First-principles data

Be2MgTe3 (Cmc2_1, #36) | G₀W₀@r2SCAN (with r2SCAN's spin-orbit coupling added) | computed least direct gap by G0W0 with spin-orbit coupling 3.70 eV | computed excess of the least direct gap over the band gap by G0W0 with spin-orbit coupling 0.19 eV